formula  symmetry  case  functional  result
TiPdSi2  P4/mmm  -  DFT-PBE  electronic DOS in a window of about ±0.2 eV centered on the Fermi energy 0.498 states/eV per atom; Fermi-surface average of vF 4.325 10⁵ m/s
rhombohedral TiNiSi4  R-3m, no. 166  [11-20] axis strained uniaxially by -1%  DFT-PBEsol  length of lattice vector c 22.66 Å; density 4.211 g/cm^3; average nearest-neighbor distance 2.351 Å; d_min(Ti–first shell) 2.572 Å; maximum first-shell Ti–neighbour separation r_max 2.740 Å; mean strain normal to the load axis 0.308 %
monoclinic TaRuS4  P21/c, no. 14  at p = 5 GPa  DFT-PBEsol  electronic DOS in a window of about ±0.4 eV centered on the Fermi energy 0.464 states/eV per atom
Janus SnSSe  -  under biaxial strain of +0.5% in the (0001) plane  PBEsol+D3(BJ)  volume 22.5 Å³ per atom